Computed values

- CaLa (P4/mmm, No. 123): DFT-PBE (remark: doubtful: the cell and its end members may not have kept one structure) ΔH_mix from the Fm-3m end members Ca and La 101.0 meV atom⁻¹